Simulation summary

GLLB-SC gives HfSnGe2Si2N8 (space group Pm, #6) an average electron effective mass of 0.33 m_e.
PBEsol predicts that a neutral Sb vacancy in Al4PAs2Sb (space group Pmm2) (32-atom cell) has a total spin magnetic moment of the cell of 0.994 μ_B.
PBE+D3(BJ) gives a Br_{C}^× center in YCBr (space group C2/m, #12) (24-atom cell, μi = μi(pure element)) a formation energy of 2.61 eV.
LAK gives rock-salt NaCl (space group Fm-3m) a B0 of 33 GPa. Experiment gives it a bulk modulus of 24 GPa (rock salt).
PBE predicts that In3Ga3As2P4 (space group Cm, #8) has an average electron effective mass of 0.05 m_e.
PBEsol predicts that the (10-10) surface plane of CoNi2Si6 (space group P-3m1, #164) (13.1 Å thick layer) has an average nearest-neighbor distance of 2.276 angstrom, a separation of the film's two opposite outermost atomic planes of 11.92 angstrom and a closest atom–atom distance of 2.220 angstrom.
r²SCAN+rVV10 gives a 2D form of Ga3P3H2 (space group R3m, #160) (2 ML) (remark: doubtful) an electron affinity of 1.97 eV.
PBEsol predicts that a Va_{Sn}^× center (site 1 of 4) in ordered Sn0.5Si0.125Ge0.375 (space group Pm, #6) (32-site supercell) has a DOS within ~0.4 eV of EF of 0.287 states/eV per atom.